DFT results

| compound | space group | system | method | remark | result |
|---|---|---|---|---|---|
| NbS2 | C2/m | - | rev-vdW-DF2 | - | density of states within about 0.4 eV of the Fermi level 0.521 states/eV per atom; highest zone-centre vibration of the computed cell 394.7 cm⁻¹ |
| Al3Hf8Pb | P422 | - | DFT-LDA | - | density of states within about 0.4 eV of the Fermi level 0.976 states/eV per atom |
| CuIr2Mg8Mn | P422 | - | LDA+SOC | not the ground state | density of states within about 0.4 eV of the Fermi level 0.576 states/eV per atom; largest spin moment on one atom 3.435 μB; largest orbital moment on one atom, in size 0.053 μB |
| Cd3In4Mg4Zn | P-43m | - | vdW-DF-cx | - | density of states within about 0.4 eV of the Fermi level 0.362 states/eV per atom |
| Cu2PdTi | P4/mmm | - | WC | - | density of states within about 0.4 eV of the Fermi level 1.307 states/eV per atom; spin polarisation near the Fermi level 20.83 %; largest spin moment on one atom 0.629 μB |
| Ca2NiRuZn | Cm | - | PBEsol+SOC | - | density of states within about 0.4 eV of the Fermi level 0.699 states/eV per atom; largest spin moment on one atom 0.364 μB; largest orbital moment on one atom, in size 0.035 μB |
| WCr2 | Fmmm | - | GGA-PBEsol | - | density of states within about 0.4 eV of the Fermi level 0.724 states/eV per atom |
| IrNb3Ni2 | P4/mmm | - | r²SCAN | - | density of states within about 0.4 eV of the Fermi level 0.901 states/eV per atom |
| AlAsGa2N2 | P3m1 | - | r²SCAN | - | density of states within about 0.4 eV of the Fermi level 0.097 states/eV per atom |
| NiSe | Fm-3m | - | r²SCAN | - | density of states within about 0.4 eV of the Fermi level 0.711 states/eV per atom; highest zone-centre vibration of the computed cell 182.5 cm⁻¹ |
| AsGe3P3Sb2Zn3 | Cm | - | GGA-PBEsol | - | density of states within about 0.4 eV of the Fermi level 0.081 states/eV per atom; highest zone-centre vibration of the computed cell 360.6 cm⁻¹; energy of mixing from ZnGePAs and ZnGePSb in the R3m structure -0.231 meV/atom |
| AgCuNb | P63/mmc | - | GGA-PBEsol | - | density of states within about 0.4 eV of the Fermi level 0.370 states/eV per atom; shear modulus (Hill average) 78.17 GPa; Young's modulus (Hill average) 203.6 GPa; highest zone-centre vibration of the computed cell 250.8 cm⁻¹; energy of mixing from NbCu2 and NbAg2 in the P6/mmm structure 28.60 meV/atom; Poisson's ratio (Hill average) 0.302 |
| Ba2Ga3Si | P6/mmm | under biaxial strain of -1% in the (11-20) plane | optB86b-vdW | - | density of states within about 0.4 eV of the Fermi level 0.505 states/eV per atom |
| Pd2TaV | P4mm | - | WC | - | density of states within about 0.4 eV of the Fermi level 0.868 states/eV per atom |
| Ge3Nb4Ni4Si | I4mm | uniaxial [110] strain of +1.5%, laterally clamped | r²SCAN | - | density of states within about 0.4 eV of the Fermi level 0.706 states/eV per atom; energy relative to the unstrained cell 2.897 meV/atom; uniaxial stress, positive in tension 4.153 GPa |
| GeMg4Mn4Si2Sn | I4mm | - | PBEsol+SOC | - | density of states within about 0.4 eV of the Fermi level 0.679 states/eV per atom; largest spin moment on one atom 2.434 μB; largest orbital moment on one atom, in size 0.027 μB |
| In3Pb2Sb3Sn | R3 | - | r²SCAN | - | density of states within about 0.4 eV of the Fermi level 0.376 states/eV per atom; highest zone-centre vibration of the computed cell 127.7 cm⁻¹; energy of mixing from InSnSb and InPbSb in the P3m1 structure 3.764 meV/atom |
| Ni2PtAg3Bi6 | R-3 | -0.5% biaxial strain in the (0001) plane | r²SCAN | - | density of states within about 0.4 eV of the Fermi level 0.367 states/eV per atom; energy relative to the unstrained cell 0.370 meV/atom; mean in-plane stress, positive in tension -0.583 GPa |
| Nb2TaW3 | P4/mmm | - | HSE | - | density of states within about 0.4 eV of the Fermi level 0.612 states/eV per atom |
| Hf2MoNb3 | Cmmm | - | r2SCAN+D3(BJ)-ATM | - | density of states within about 0.4 eV of the Fermi level 1.071 states/eV per atom; energy of mixing from Hf5Mo and Nb5Mo in the Cmmm structure 50.07 meV/atom |
| Co6Sn3TiZr2 | Immm | - | PBEsol+SOC | - | density of states within about 0.4 eV of the Fermi level 0.509 states/eV per atom; largest spin moment on one atom 1.063 μB; largest orbital moment on one atom, in size 0.047 μB |
| AlNiPt2 | P4/mmm | - | GGA-PBEsol | - | density of states within about 0.4 eV of the Fermi level 0.764 states/eV per atom; spin polarisation near the Fermi level -11.40 %; highest zone-centre vibration of the computed cell 305.0 cm⁻¹; largest spin moment on one atom 0.299 μB |
| GaInV10 | C2/m | under biaxial strain of +2% in the (100) plane | GGA-PBEsol | - | density of states within about 0.4 eV of the Fermi level 1.066 states/eV per atom; energy relative to the unstrained cell 9.788 meV/atom; mean in-plane stress, positive in tension 5.146 GPa |
| Mg3La2Cu | Pmm2 | - | r²SCAN | - | density of states within about 0.4 eV of the Fermi level 0.793 states/eV per atom; highest zone-centre vibration of the computed cell 266.4 cm⁻¹ |